- NbN(10-10) (P-6m2) grown on CuBSe2(110) (I-42d): r2SCAN+rVV10 (remark: this method failed a lab check: work of separation) work of separation W_sep 0.99 J/m^2
- junction between LaGaO3 and CaHfO3, strained to CaSnO3 (001): a dielectric-dependent hybrid with spin–orbit coupling (remark: this method failed a lab check: barrier for electrons) ΔE_c (CaHfO3 relative to LaGaO3) 0.775 eV
- AlAs(001) contacted by VSi2: r2SCAN with HSE06 band edges (remark: this method failed a lab check: a barrier's change between two contacts on one III–V crystal; this method failed a lab check: a barrier's change between two nitrides or other such compounds on Si or Ge) electron Schottky barrier 1.13 eV, hole Schottky barrier 0.86 eV
- largely disordered CrTl deposited on a-Al2O3, with 7 interfacial O atoms per nm²: r2SCAN with HSE06 band edges (remark: a learned potential made the glass; doubtful) hole Schottky barrier 3.582 eV
- Mg2Si(111) (Fm-3m)/InGaZnO4(11-20) (R3m) interface: r2SCAN+rVV10 with HSE06 band edges ΔE_v (Mg2Si relative to InGaZnO4) 2.88 eV, ΔE_c (Mg2Si relative to InGaZnO4) 0.43 eV
- junction between β-AlGaO3 and β-Al0.5In0.5GaO3, strained to β-Ga2O3 (001): a dielectric-dependent hybrid with spin–orbit coupling (remark: this method failed a lab check: barrier for holes) ΔE_v (β-AlGaO3 relative to β-Al0.5In0.5GaO3) -0.305 eV
- a-TiO1.45N0.36 in contact with single-layer WS2: dielectric-dependent PBE0 (remark: a learned potential made the glass; this method failed its lab check) computed E_g of the dielectric 3.437 eV
- As2Te3(100) (C2/m)/Y2SiO5(11-1) (C2/c) interface: r2SCAN+rVV10 with HSE06 band edges ΔE_v (As2Te3 relative to Y2SiO5) 2.40 eV, ΔE_c (As2Te3 relative to Y2SiO5) -3.50 eV
- Si(110) contacted by TaSi2, with segregated Ca: r2SCAN with HSE06 band edges (remark: this method failed its lab check) electron Schottky barrier 0.16 eV, hole Schottky barrier 0.96 eV
- crystalline TiWC2 deposited on a-HfSiO4, with 7 interfacial O atoms per nm²: r²SCAN (remark: a learned potential made the glass; this method failed its lab check) WF_eff 4.473 eV
- Ru(11-20)/single-layer WSSe (Se side down): r2SCAN+rVV10 unrelaxed interfacial cleavage energy 1.436 J/m^2, interlayer spacing at the contact 2.306 Å, WF of the contact 4.434 eV, change in E_vac after adding the 2D layer 0.570 eV
- I4/mcm Ta5Si3(101) on P63/mmc Ti3Al(0001): r2SCAN+rVV10 work of separation W_sep 4.36 J/m^2, minimum atom–atom distance between film and substrate 2.57 Å, contact potential -0.08 eV
- a-Mg0.9Nb0.1O1.15 in contact with GaN: r²SCAN (remark: a learned potential made the glass) density of the dielectric 3.254 g/cm^3, insulator ε_∞ 3.134
- W(100) (Im-3m) grown on NdTe(100) (Fm-3m): r2SCAN+rVV10 work of separation W_sep 2.93 J/m^2, minimum atom–atom distance between film and substrate 2.89 Å, contact potential 1.39 eV
- ZrSeS/MoSTe van der Waals heterostructure: r2SCAN+rVV10 (remark: unreliable, as it has next to no gap) E_b 16.19 meV Å⁻², d_int 3.583 Å, interface dipole 0.48 eV
- I4/mcm W5Si3(100) on 4H SiC(10-10): r2SCAN+rVV10 minimum atom–atom distance between film and substrate 2.01 Å, interface dipole -0.56 eV